First-principles data

formula & symmetry & theory & result \\
\hline
Ac4Ni4Hf3Sn4F8 & P-3m1 & hybrid DFT (HSE06) & crystal density 8.97 g/cm^3 \\
monoclinic Mg2TaO4 & Cm & DFT (r2SCAN) & crystal density 6.18 g/cm^3; energy relative to competing phases 88 meV atom⁻¹; cohesive energy of the solid 6.16 eV/atom \\